Q: What does WC give for the InSn3 (0001) surface (space group P6_3/mmc, no. 194) (5.5 Å thick layer)?
A: The specific surface energy is 0.39 J m⁻².